DFT results

lanthanum nickel silicide (LaNiSi) [#198]; DFT (r2SCAN); absorption cross section per unit volume of a small sphere in water from 400 to 700 nm 18 μm²/μm³; absorption cross section per unit volume of a small sphere in water from 700 to 1350 nm 3.9 μm²/μm³
copper palladium platinum oxide (CuPd$_2$PtO$_6$) [#65]; DFT (r2SCAN); total DOS at the Fermi energy calculated with SOC 0.13 per eV per atom